Gd-doped tetragonal (P42/nmc) HfO₂ with Gd on 12.5% of cation sites and compensating vacancies on 3.12% of O sites (stress-free, one quasi-random Hf28Gd4O62 cell) was studied in r2SCAN+rVV10 (remark: the tetragonal cell is distorted, and is tetragonal only on average), where its volume per cation site equals 33.62 Å³.
zinc-blende AlN co-doped with 8.33% Ca on the cation sublattice and 8.33% O on the anion sublattice (stress-free, one quasi-random Al44Ca4N44O4 cell) was studied in r2SCAN+rVV10, where its volume per cation site equals 21.65 Å³.
Within r2SCAN+rVV10, polar orthorhombic (Pca21) ZrO₂ with Y on 6.25% of the cation sites and Ta on 6.25% of the cation sites ((001) film at 0% biaxial strain, one quasi-random Zr28Y2Ta2O64 cell) is found to have a volume per cation site of 34.02 Å³, a mean polar displacement of the anions from their fluorite sites of 0.285 Å and a mean in-plane stress (positive if tensile) of 0.0 GPa.
Within r2SCAN+rVV10, layered h-AlN (constrained flat) with 6.25 cat.% Be and charge-compensating nitrogen vacancies (2.08% of N sites) (stress-free, one quasi-random Al45Be3N47 cell) is found to have a volume per cation site of 19.24 Å³ and a c/a ratio of 1.262.
layer-doped t-ZrO₂ (P42/nmc, Ce cation fraction 12.5%, adjacent cation planes parallel to the polar phase's bc plane filled in succession) (stress-free, Zr28Ce4O64 cell) was studied in r2SCAN+rVV10, where its volume per cation site equals 34.36 Å³.
rs-AlN with 20.8 cation% Sc (stress-free, one quasi-random Al38Sc10N48 cell) was studied in r2SCAN+rVV10, where its volume per cation site equals 17.84 Å³.
polar orthorhombic HfO₂ (space group 29) with cation-site Ba at 3.12% and compensating O vacancies on 1.56% of the O sublattice ((111) film at 0% biaxial strain, one quasi-random Hf31BaO63 cell, uniform polarization reversal through the tetragonal structure) was studied in r2SCAN+rVV10 (remark: the tetragonal structure is distorted), where its volume per cation site (at the transition state) equals 33.54 Å³ and its theoretical band gap (at the transition state) equals 4.63 eV.
Within r2SCAN+rVV10, calcium and silicon co-doped AlN, hexagonal BN-like polymorph with planarity enforced, 8.33% and 8.33% of cation sites respectively (stress-free, one quasi-random Al40Ca4Si4N48 cell) is found to have a volume per cation site of 20.20 Å³ and a c/a ratio of 1.252.